Computed values

crystal  case  theory  remark  reaction energy [eV]
otherwise clean Si(001)-2×1, strained by −3.0% in its plane  reaction SiH3* → SiH2* + H* (decomposition of an adsorbed fragment; the group's H moves to a surface Si atom that is three or more bonds from its site, and its Si atom bonds to a surface Si atom that is two bonds from its site) at the two atoms of one dimer (Si-SiH3 and Si-H), 2.22 nm² cell  rev-vdW-DF2//r²SCAN+rVV10  not checked against measurements; a state with two lone dangling bonds may have a lower, spin-polarized form  -0.30